Simulation summary

Crystal; Symmetry; Method; Result
MgPbRb2F6; Fm-3m, #225; DFT-r2SCAN; "avg. Bader charge (Rb) 0.90 e; avg. Bader charge (Pb) 1.58 e; avg. Bader charge (Mg) 1.79 e; avg. Bader charge (F) -0.86 e"
ScRb3As2; Ibam, #72; r²SCAN+rVV10; "avg. Bader charge (Rb) 0.72 e; avg. Bader charge (Sc) 1.61 e; avg. Bader charge (As) -1.89 e"
GaAcS3; C2/m, #12; r²SCAN+rVV10; "avg. Bader charge (Ga) 1.32 e; avg. Bader charge (Ac) 2.13 e; avg. Bader charge (S) -1.15 e"
CaPd9Sn2; P4/mmm; DFT-r2SCAN; "avg. Bader charge (Ca) 1.33 e; avg. Bader charge (Pd) -0.35 e; avg. Bader charge (Sn) 0.89 e"
CuYBaTeS2; Cmcm, #63; r²SCAN+rVV10; "avg. Bader charge (Ba) 1.46 e; avg. Bader charge (Y) 1.97 e; avg. Bader charge (Cu) 0.26 e; avg. Bader charge (Te) -1.07 e; avg. Bader charge (S) -1.31 e"
Co4Fe; I4/mmm, #139; DFT-r2SCAN; "avg. Bader charge (Fe) 0.26 e; avg. Bader charge (Co) -0.07 e"
Ni4ZrMg3; P4/mmm, #123; DFT-r2SCAN; "avg. Bader charge (Mg) 1.56 e; avg. Bader charge (Zr) 1.42 e; avg. Bader charge (Ni) -1.52 e"
C22H24O6S2; P-1, #2; r²SCAN+rVV10; "avg. Bader charge (C) 0.25 e; avg. Bader charge (H) 0.07 e; avg. Bader charge (O) -1.18 e; avg. Bader charge (S) -0.02 e"
Ni3Zr3As4; I-43d, #220; DFT-r2SCAN; "avg. Bader charge (Zr) 1.73 e; avg. Bader charge (Ni) -0.55 e; avg. Bader charge (As) -0.89 e"
SrPtZn2Al; Imm2; DFT-r2SCAN; "avg. Bader charge (Sr) 1.40 e; avg. Bader charge (Pt) -2.10 e; avg. Bader charge (Zn) -0.26 e; avg. Bader charge (Al) 1.22 e"
SnAuSr4; C2/c, #15; DFT-r2SCAN; "avg. Bader charge (Sr) 1.18 e; avg. Bader charge (Au) -2.15 e; avg. Bader charge (Sn) -2.58 e"
Ga3PdMg4; P4/mmm, #123; DFT-r2SCAN; "avg. Bader charge (Mg) 1.57 e; avg. Bader charge (Pd) -1.98 e; avg. Bader charge (Ga) -1.43 e"